r²SCAN gives Sc6Ir5Ge (Immm) a Bader partial charge averaged over Sc sites of 1.62 e, a Bader partial charge averaged over Ir sites of -1.74 e and a Bader partial charge averaged over Ge sites of -1.02 e.

r²SCAN+rVV10 predicts that KHo2CuSe4 (Cmcm) has a Bader partial charge averaged over K sites of 0.81 e, a Bader partial charge averaged over Ho sites of 1.88 e, a Bader partial charge averaged over Cu sites of 0.33 e and a Bader partial charge averaged over Se sites of -1.22 e.

r²SCAN predicts that MnFe2Pd6 (C2/m) has a Bader partial charge averaged over Mn sites of 0.87 e, a Bader partial charge averaged over Fe sites of 0.75 e and a Bader partial charge averaged over Pd sites of -0.40 e.

r²SCAN gives Ti4Ni3Zn (R-3m) a Bader partial charge averaged over Ti sites of 1.26 e, a Bader partial charge averaged over Ni sites of -1.43 e and a Bader partial charge averaged over Zn sites of -0.74 e.

r²SCAN gives Nb4NiSi (P4/mcc) a Bader partial charge averaged over Nb sites of 0.62 e, a Bader partial charge averaged over Ni sites of -1.24 e and a Bader partial charge averaged over Si sites of -1.22 e.

r²SCAN+U predicts that Cu6FeO8 (Fm-3m) has a Bader partial charge averaged over Cu sites of 1.13 e, a Bader partial charge averaged over Fe sites of 1.94 e and a Bader partial charge averaged over O sites of -1.09 e.

r²SCAN+U predicts that TaMo2O8 (Cm) has a Bader partial charge averaged over Ta sites of 3.05 e, a Bader partial charge averaged over Mo sites of 2.73 e and a Bader partial charge averaged over O sites of -1.06 e.

r²SCAN predicts that Cr3Rh13 (Amm2) has a Bader partial charge averaged over Cr sites of 0.95 e and a Bader partial charge averaged over Rh sites of -0.22 e.